Computed values

We ran r2SCAN+U on monoclinic CrSO4·3H2O (space group No. 9) and found that its mean on site force constant (Cr) is 222 N/m, its mean on site force constant (H) is 254 N/m, its mean on site force constant (S) is 1223 N/m and its mean on site force constant (O) is 447 N/m. We ran r2SCAN+rVV10 and r2SCAN on orthorhombic K(NH3)2NH2 (space group No. 20) and found that its elastic constant (C11) is 22.0 GPa, its elastic constant (C12) is 11.9 GPa, its elastic constant (C13) is 11.4 GPa, its elastic constant (C22) is 35.7 GPa, its elastic constant (C23) is 10.1 GPa and its elastic constant (C33) is 33.6 GPa. We ran r2SCAN+rVV10 on monoclinic SnSe3 (space group No. 11) and found that its vibrational free energy (50 K) is 19 meV/atom, its vibrational free energy (100 K) is 12 meV/atom, its vibrational free energy (200 K) is -18 meV/atom, its vibrational free energy (298 K) is -59 meV/atom, its vibrational free energy (600 K) is -230 meV/atom and its vibrational free energy (1000 K) is -516 meV/atom. When CsRu2As2 (space group I4/mmm) is calculated with DFT (r2SCAN), the resistivity rise at 300 K is 0.36 % per K, the resistivity at 77 K is 5.4 μΩ cm, the resistivity of 8nm wire along best of three axes at 300 K is 35 μΩ cm, the current weighted mean free path at 300 K is 6.7 nm, the Drude lifetime at 300 K is 16 fs and the electronic thermal conductivity by Wiedemann Franz at 300 K is 23 W/(m K).